Simulation summary

- bare, unpassivated (0001) surface of the α polymorph of Al₂O₃, surface Al atom (bonded to 3 O, and to F of the adsorbate; 0.7 Å above the adsorbate-free surface's top heavy atom) beside reacted NF3 (split into NO (with O from the slab, with no bond to the surface) and 3 × F (on Al)), surface coverage 0.73 nm⁻²: HSE06 ΔSCF on r²SCAN+rVV10 geometries (remark: its lab check passed, but had no case like this; other products may be lower) ΔBE(Al 2p3/2) vs. the substrate peak 0.36 eV
- clean (110) surface of RuAl, surface Al atom (bonded to 6 Ru and 4 Al, and to Ta of the adsorbate; level with the adsorbate-free surface's top heavy atom) beside intact adsorbed TaF5, surface coverage 1.00 nm⁻²: r²SCAN ΔSCF on r²SCAN+rVV10 geometries (remark: its lab check passed, but had no case like this) ΔBE(Al 2p3/2) vs. the substrate peak 0.18 eV, Al 2p3/2 BE shift from the substrate line (initial-state part only) 0.38 eV, final-state (screening) contribution to the Al 2p3/2 binding energy shift from the substrate line -0.20 eV
- bare NiAl(110), surface Al atom (bonded to 6 Ni and 4 Al, and to C of the adsorbate; 0.1 Å below the adsorbate-free surface's top heavy atom; one of 2 alike) beside intact adsorbed C2H2, coverage 1.08 per nm²: r²SCAN ΔSCF on r²SCAN+rVV10 geometries (remark: its lab check passed, but had no case like this) ΔBE(Al 2p3/2) vs. the substrate peak -0.08 eV, Al 2p3/2 BE shift from the substrate line (initial-state part only) -0.03 eV, final-state (screening) contribution to the Al 2p3/2 binding energy shift from the substrate line -0.05 eV